crystal	space group	system	theory	remark	result	experiment
thortveitite-type In2Si2O7	-	Ge substitutional on Si, 1 in 6	PBEsol	-	unit cell dimension a 6.638 angstrom; lattice parameter b 8.691 angstrom; c lattice constant 4.770 angstrom; avg. dopant–NN distance (4 neighbors) 1.744 angstrom; relative change in volume per atom 1.303 %	-
ZnCdMgO3	P3m1	neutral missing Zn atom, 24-atom cell	PBE+D3	-	net spin magnetic moment per cell 2 Bohr magnetons; largest local magnetic moment (spin contribution) 0.236 Bohr magnetons	-
Al3Rh(110) slab	P4/mmm	8.0 Å film	LDA	doubtful: it includes the strain energy of another functional's geometry	surface formation energy 1.7 J/m2	-
FeBC(10-10) slab	P63mc	4.7 Å film	PBE	doubtful: the cells may differ in a second way, such as a distortion that only some of them made, so their differences needn't come from the stated change	D(E) averaged from about 0.2 eV below to about 0.2 eV above EF 0.506 states/eV per atom; near-EF spin polarization -32.64 %; largest local magnetic moment (spin contribution) 2.513 Bohr magnetons	-
Sn2GeSi	P3m1	Sb substitutional on Si (next to 4 Sn), 1 in 8	r2SCAN	-	unit cell dimension a 4.317 angstrom; c lattice constant 14.20 angstrom; avg. dopant–NN distance (4 neighbors) 2.838 angstrom; relative change in volume per atom 2.292 %	-
Al2O3	P3121	-	HSE06@PBE	-	computed VBM–CBM gap 5.4 eV	Al2O3 (phase not stated): band gap = 9.0 eV (bulk)
Ta	Im-3m	(111) surface, 8.5 Å film	PBEsol	-	surface formation energy 3.0 J/m2	Ta (Im-3m): mean surface energy = 2.5 J/m² (at the melting point)
BiRb2AsO6	Fm-3m	-	revPBE	-	D(E) averaged from about 0.4 eV below to about 0.4 eV above EF 0.766 states/eV per atom; excess enthalpy over a mechanical mixture of Pm-3m RbBiO3 and Pm-3m RbAsO3 -54.07 meV/atom	-